EAM (force field) gives tetragonal AgPd8 in I4/mmm a K0 of 183 GPa.

DFT (r2SCAN) predicts that tetragonal Sn3AuBa in I4mm (-3% equibiaxial strain in (001)) has an average DOS within approximately ±0.2 eV of the Fermi level of 0.203 states/eV per atom, an energy relative to the unstrained structure of 14.65 meV/atom and a mean in-plane stress (negative in compression) of -2.882 GPa.

DFT (r2SCAN) predicts that tetragonal Zn3Au5 in P4/mmm (+1.5% equibiaxial strain in (001)) has a unit-cell parameter a of 3.286 Å, a lattice constant c of 12.06 Å, a crystal density of 15.05 g/cm^3, a ⟨dNN⟩ of 2.710 Å, a smallest first-neighbour distance of gold of 2.685 Å and a maximum distance from Au to its first-shell neighbors of 3.286 Å.

optPBE-vdW gives trigonal Bi2LiK4Cs in P3m1 an average DOS within approximately ±0.2 eV of the Fermi level of 0.416 states/eV per atom.

HLE16 gives β-Li3N in P6_3/mmc ([11-20], [1-100] shear strain component = +3%) a theoretical band gap of 2.12 eV. In experiments on unstrained Li3N (P6/mmm), the band gap is 2.2 eV (300 K).

EAM (force field) gives cubic W2Ta12TiZr in Fm-3 (uniaxially strained by +2% along [110]) an energy relative to the unstrained structure of 2.834 meV/atom and a uniaxial normal stress (compression negative) of 2.495 GPa.

DFT (r2SCAN) predicts that tetragonal YCa3 in P4/mmm has a crystal density of 2.149 g/cm^3, a ⟨dNN⟩ of 3.792 Å, a unit-cell parameter a of 3.808 Å, a lattice constant c of 11.15 Å and a minimum Y–neighbor distance d_min of 3.787 Å.

DFT (LDA) predicts that tetragonal BiZnK in P4/nmm has a theoretical band gap of 0.00 eV.

DFT (r2SCAN) predicts that rhombohedral Hf2Si5C4Ge3 in R3m (at a pressure of 1 GPa) has a unit-cell parameter a of 3.195 Å, a lattice constant c of 74.08 Å, a crystal density of 5.807 g/cm^3, a ⟨dNN⟩ of 2.083 Å and a mean radius of the first coordination shell around the hafnium site of 2.131 Å.

r²SCAN+SOC gives orthorhombic AlAgRu3Ta3 in Pmm2 an average DOS within approximately ±0.2 eV of the Fermi level of 0.679 states/eV per atom.

DFT (r2SCAN) predicts that cubic InNiIrMg in F-43m has a formation energy from the elements of -0.28 eV/atom.

SevenNet-l3i5 (machine-learned potential) predicts that cubic Na2LiF4 in Fd-3m has a lowest zone-centre optic mode frequency (negative when imaginary) of 54.76 cm^-1.

EAM (force field) gives tetragonal PtNiFe2 in P4/mmm (remark: without LO-TO splitting) a highest phonon wavenumber at q = 0 (without LO–TO splitting) of 275 cm^-1.

DFT-PBEsol predicts that Co2PdFe4 in I4mm (-1.6% biaxial strain in the (110) plane) has a magnetic moment per atom of 1.99 μB per atom.

hybrid DFT (HSE06) gives rhombohedral Gd3CdO in R-3m (-3% [0001] uniaxial strain, lateral dimensions fixed) a theoretical band gap of 0.00 eV.

PET-OMat-S (machine-learned potential) predicts that tetragonal Ga3PAs2 in I-4m2 (using the In3PAs2 cell parameters) has a GH of 28.62 GPa, an E_VRH of 55.46 GPa, an elastic stiffness constant C11 of 56.52 GPa, an elastic stiffness constant C12 of -5.11 GPa, an elastic stiffness constant C13 of 0.57 GPa and an elastic stiffness constant C33 of 51.51 GPa.